| Formula | Space group | System | Method | Remark | Result |
|---|---|---|---|---|---|
| C2H5* → C2H4* + H* on Al/Co-terminated CoAl(110) | - | - | rev-vdW-DF2 | this method missed its lab check | activation barrier relative to the adsorbed reactant 0.17 eV |
| reaction W(C6H6)2(g) + 5 SiH2I2(g) → WSi2(s) + 3 SiI2(g) + 6 C2H2(g) + 3 H2(g) + 4 HI(g) | - | - | ωB97M-V with measured sublimation enthalpies and rev-vdW-DF2's formation energy of the solid | this method missed its lab check | heat of reaction at 298 K (ΔH) 15.71 eV |
| InGaZnO4 in the amorphous state | - | Zn atom (bonded to 4 O; 3.27 Å from the defect) at an O vacancy (charge +2; the missing O was bonded to 1 In and 3 Zn; nearest metals Zn at 2.2 Å, In at 2.2 Å, Zn at 2.4 Å, Zn at 2.5 Å and Zn at 3.3 Å) | r²SCAN | such values missed their lab check; a learned potential made the glass | ⁶⁷Zn C_Q 10.0 MHz; η_Q 0.88 |
| gas-phase DI process e⁻ + PtO(OH)2 → 2e⁻ + PtO(OH)⁺ + OH | - | - | r²SCAN-D4//ωB97X-D3(BJ) | not checked against measurements | thermochemical onset at 0 K 12.04 eV |
| aluminum ad-atom on a free-standing GaSe sheet one layer thick | - | - | dielectric-dependent range-separated hybrid r²SCAN | - | stable charge state at midgap Fermi level 1 e; upper limit of the stable charge-state range 1 e; minimum stable charge state -1 e |
| a-SiO2 (4.1 OH/nm²) | - | reaction [C4H10O2Si]H* + Hf(NMe2)4 → [C4H10O2Si]Hf(NMe2)3* + HNMe2 (Hf(NMe2)4 = tetrakis(dimethylamido)hafnium) at a full inhibitor layer of butyltrihydroxysilane (bound by Si(nBu)(OH)3 + H* → SiC4H11O2* + H2O; 2.8 per nm²), 1.45 nm² periodic slab, gas held at 10 Pa | transition-state theory on HSE06-D3(BJ)//r²SCAN+rVV10 | not checked against measurements; an upper limit; one patch of a glass that a learned potential made; the slab has a lower form; with estimated vibrations | log10 of the net turnover frequency in s⁻¹ at 150 °C, neglecting competing reactions 4.1; log10 of the net turnover frequency in s⁻¹ at 250 °C, neglecting competing reactions 4.1; log10 of the net turnover frequency in s⁻¹ at 350 °C, neglecting competing reactions 4.0 |
| NbSi2 (niobium silicide) | #180 | missing Si atom | RPBE + transition-state theory with r²SCAN vibrations | the same calculation in r2SCAN missed its lab check on diffusion in compounds | log10 of the defect diffusivity in the basal plane in cm²/s at 300 °C -6.7 |
| amorphous Si2N2O with 1.7 NH2, 3.4 OH and 3.4 NH per nm² | - | reaction O-H* + SiH4 → O-SiH3* + H2, 1.18 nm² cell, gas at 10 Pa | transition-state theory on rev-vdW-DF2//r²SCAN+rVV10 | this method missed its lab check on sticking probabilities; its edge-sharing tetrahedra may be unusually reactive; one patch of a glass that a learned potential made; the slab has a lower form | log10 of the net turnover frequency in s⁻¹ at 150 °C, neglecting competing reactions -11.1; log10 of the net turnover frequency in s⁻¹ at 250 °C, neglecting competing reactions -8.7; log10 of the net turnover frequency in s⁻¹ at 350 °C, neglecting competing reactions -7.0; log10 of the net turnover frequency in s⁻¹ at 450 °C, neglecting competing reactions -5.8 |